Crystal, System, Theory, Remark, Result
otherwise chlorine-terminated Ge(001) 2x1 surface, "reaction SiH3Cl(g) → SiH2Cl* + H* (dissociative adsorption) at the two atoms of one dimer (bare Ge and bare Ge), 2.56 nm² cell", transition-state theory on r2SCAN+rVV10, this method missed its lab check on barriers, "log10 of the rate of crossing the barrier in s⁻¹ (from the gas at 1 Torr, per free site, 300 °C) 1.9; log10 of the rate of crossing the barrier in s⁻¹ (from the gas at 1 Torr, per free site, 400 °C) 1.9; log10 of the rate of crossing the barrier in s⁻¹ (from the gas at 1 Torr, per free site, 500 °C) 1.9; log10 of the rate constant of crossing the barrier in s⁻¹ (from the adsorbed state, 300 °C) 7.8; log10 of the rate constant of crossing the barrier in s⁻¹ (from the adsorbed state, 400 °C) 8.5; log10 of the rate constant of crossing the barrier in s⁻¹ (from the adsorbed state, 500 °C) 9.0"
Si (001) 2x1 (clean surface), "reaction SiHCl3(g) → SiCl3* + H* (dissociative adsorption) at facing atoms of two dimer rows (bare Si and bare Si), 2.36 nm² cell", transition-state theory on r2SCAN+rVV10, this method missed its lab check on barriers; a bare dimer is flat rather than buckled in some state; a spin crossing wasn't calculated, "log10 of the rate of crossing the barrier in s⁻¹ (from the gas at 1 Torr, per free site, 400 °C) -1.4; log10 of the rate of crossing the barrier in s⁻¹ (from the gas at 1 Torr, per free site, 600 °C) -0.5; log10 of the rate of crossing the barrier in s⁻¹ (from the gas at 1 Torr, per free site, 800 °C) 0.0; log10 of the rate of crossing the barrier in s⁻¹ (from the gas at 1 Torr, per free site, 1000 °C) 0.5; log10 of the rate constant of crossing the barrier in s⁻¹ (from the adsorbed state, 400 °C) 6.7; log10 of the rate constant of crossing the barrier in s⁻¹ (from the adsorbed state, 600 °C) 8.0"
OH-terminated α-cristobalite SiO2(101) with 4.9 OH nm⁻² as single silanols, "reaction O-AlEt2* + H → O-AlEt* + C2H6 (ligand's removal by a hydrogen atom; following O-H* + AlEt3 → O-AlEt2* + C2H6; the grafted Al is bonded to one O and one OH of the surface), 1.63 nm² cell", transition-state theory on r2SCAN+rVV10, not checked against measurements, "log10 of the rate of crossing the barrier in s⁻¹ (from the gas at 1 Torr, per free site, 100 °C) -5.4; log10 of the rate of crossing the barrier in s⁻¹ (from the gas at 1 Torr, per free site, 200 °C) -3.0; log10 of the rate of crossing the barrier in s⁻¹ (from the gas at 1 Torr, per free site, 300 °C) -1.5; log10 of the rate of crossing the barrier in s⁻¹ (from the gas at 1 Torr, per free site, 400 °C) -0.4"
otherwise clean GaAs(111)A-2×2, "reaction PH3(g) + Cl* → PH2* + HCl(g) (exchange with a surface group; the molecule's H atom bonds to the surface group's Cl atom, and the rest of the molecule stays on the surface) at a surface Ga atom, a neighbouring As bears H, 1.66 nm² cell", transition-state theory on RPBE//r2SCAN+rVV10, not checked against measurements; the saddle may be that of another motion, "log10 of the rate of crossing the barrier in s⁻¹ (from the gas at 1 Torr, per free site, 400 °C) -6.5; log10 of the rate of crossing the barrier in s⁻¹ (from the gas at 1 Torr, per free site, 550 °C) -4.6; log10 of the rate of crossing the barrier in s⁻¹ (from the gas at 1 Torr, per free site, 700 °C) -3.3"
"F/NH-terminated a-Si3N4 (4.3 F/nm², 4.3 NH/nm²)", "etch step (*N)2SiF2 + ClF3(g) → (*N)SiF3 + *N(ClF2) (ClF3 breaking the Si-N back bond; once the site has reacted with 1 HF), at the Si that starts bonded to F at 1.58, F at 1.58, N at 1.72 and N at 1.74 Å, whose 1.72 Å bond breaks, 1.16 nm² cell", transition-state theory on HSE06-D3(BJ)//r2SCAN+rVV10, "r2SCAN+rVV10 missed its lab check on barriers; a lower path may exist; its edge-sharing tetrahedra may be unusually reactive; its electronic state is in doubt; one patch of a glass that a learned potential made; one site of one small amorphous model; the surface is metastable, as it has a lower form", "log10 of the rate of crossing the barrier in s⁻¹ (from the gas at 1 Torr, per free site, 25 °C) -14.8; log10 of the rate of crossing the barrier in s⁻¹ (from the gas at 1 Torr, per free site, 250 °C) -7.4; log10 of the rate of crossing the barrier in s⁻¹ (from the gas at 1 Torr, per free site, 600 °C) -3.2; log10 of the rate constant of crossing the barrier in s⁻¹ (from the adsorbed state, 25 °C) -9.4; log10 of the rate constant of crossing the barrier in s⁻¹ (from the adsorbed state, 250 °C) 0.5; log10 of the rate constant of crossing the barrier in s⁻¹ (from the adsorbed state, 600 °C) 5.8"